DFT results

With PBEsol, we obtain for Sn2SiGeO8 (space group Immm, no. 71) (remark: doubtful: it includes the strain energy of another functional's geometry) an energy of mixing from SnGeO4 and SnSiO4 in the Cmmm structure of 2.839 meV/atom.